Calculated properties

| Compound | Functional | Bulk modulus divided by modulus of rigidity | Speed of sound (longitudinal) [km s⁻¹] | Transverse speed of sound [km s⁻¹] | v_m [km s⁻¹] | Debye temperature (Θ_D) [K] | Minimum lattice thermal conductivity [W/m-K] |
|---|---|---|---|---|---|---|---|
| cubic double perovskite WZnSr2O6 | DFT (r2SCAN) | 2.09 | 6.04 | 3.27 | 3.64 | 467 | 1.3 |